DFT results

## TiF₄ adsorbed on the I-precovered Si-terminated C54-TiSi₂(111) surface (5.9 I/nm²), supercell area of 1.36 nm²
rev-vdW-DF2 results
remark: the layer has a lower arrangement that the search missed
longest intra-adsorbate Ti-F bond length: 1.77 angstrom